| crystal | symmetry | functional | modulus of elasticity in shear [GPa] | Young modulus [GPa] |
|---|---|---|---|---|
| Zr2SbP | P6_3/mmc, #194 | DFT-r2SCAN | 73 | 182 |
| Yb3YMg3Al | R-3m, #166 | DFT-r2SCAN | 29 | 70 |
| CsMgBi | P6_3/mmc, #194 | r2SCAN+rVV10 | 13.5 | 33.1 |
| K2PtBi2 | P2_1/c, #14 | r2SCAN+rVV10 | 19 | 48 |
| Nb5B12 | P6/mmm | DFT-PBE | 227 | 529 |
| Ag3BO3 | R-3c, #167 | r2SCAN+rVV10 | 11 | 32 |
| La2AsTe | P6_3/mmc, #194 | DFT-r2SCAN | 34 | 87 |
| NaB2F7 | C2, #5 | DFT-PBE | 3 | 8 |
| MnFeRuSb | F-43m, #216 | DFT-r2SCAN | 77 | 200 |
| LiTl2CoCl6 | Fm-3m, #225 | r2SCAN+rVV10 | 17.5 | 45 |
| BaAgAs | P63/mmc | DFT-r2SCAN | 33 | 80 |
| RbLuO2 | R-3m, #166 | r2SCAN+rVV10 | 60 | 150 |
| CaSi5P5F2 | P-3m1, #164 | r2SCAN+rVV10 | 31 | 75 |
| CrGe | Pnma, #62 | DFT-r2SCAN | 70.3 | 161 |
| Fe6Al2C | Fm-3m | DFT-r2SCAN | 50 | 135 |
| Hf3Hg | R3m | DFT-r2SCAN | 57 | 145 |
| LuC | Fm-3m, #225 | DFT-r2SCAN | 89 | 221 |
| chalcopyrite CaGeN2 | - | r2SCAN+rVV10 | 55 | 145 |
| Eu2Ru3IrAs4 | C222, #21 | DFT-r2SCAN | 41 | 105 |
| NaBaAl2Si2 | P-3m1, #164 | DFT-r2SCAN | 29 | 70 |
| RuOs4Ir4 | I4/mmm, #139 | DFT-PBE | 246 | 602 |
| YZrS2 | P4/mmm, #123 | DFT-r2SCAN | 50 | 131 |
| Ni2Pd5Pt5Si6 | Amm2, #38 | DFT-PBE | 57.1 | 156 |
| ZrCoP | Pnma, #62 | DFT-r2SCAN | 124 | 309 |
| ZrTiS2 | P-6m2, #187 | DFT-r2SCAN | 97 | 239 |
| SrBeGe | P6_3/mmc, #194 | DFT-r2SCAN | 49 | 114 |
| CaSn3 | Pm-3m, #221 | DFT-r2SCAN | 27 | 69 |
| V3Rh | Pm-3n | DFT-PBE | 106 | 274 |
| Ca3Ga2As4 | C2/c, #15 | DFT-r2SCAN | 31 | 79 |
| ZrTeI | F-43m, #216 | r2SCAN+rVV10 | 18 | 47 |
| Mo3GeSi5 | I4mm | DFT-r2SCAN | 188 | 435 |
| GdBiF6 | P2_1/m, #11 | DFT-r2SCAN | 42 | 112 |